With GGA-PBEsol, we obtain for Pca2₁ ZrO2 with Al on 6.25% and Ta on 6.25% of the cation sites (clamped to the polar phase's (001) plane at +2% biaxial strain, in its own lowest orientation, one quasi-random Zr28Al2Ta2O64 cell) (remark: not checked against measurements) a calculated band gap E_g (counting any defect levels) of 3.72 eV.